Crystal; System; Functional; Remark; Net s spin on the atom (in its PAW sphere) [electrons]; Net p spin on the atom (in its PAW sphere) [electrons]
low-density amorphous structure of InGaZnO4 at 5.53 grams per cubic centimetre; "O atom (neighbours Zn at 2.04 Å (which has 4 O), In at 2.17 Å (5 O), In at 2.22 Å (5 O), In at 2.30 Å (4 O); 2.48 Å from the defect) at an O vacancy (charge +1; the missing O was bonded to 3 In; nearest metals In at 2.1 Å, In at 2.3 Å, In at 2.4 Å, Ga at 3.6 Å and Zn at 3.7 Å)"; r2SCAN; "a learned potential made the glass; this form is never the stable one in HSE06"; 0.011; 0.061